DFT results

CH4 adsorbed on the clean m-ZrO2(001) surface, molecularly adsorbed at 0.93 per nm²; r2SCAN+rVV10 (remark: the surface is metastable, as it has a lower form); closest bonding distance of adsorbate H to surface Zr 2.63 Å; largest Δr(C–H) upon adsorption 0.008 Å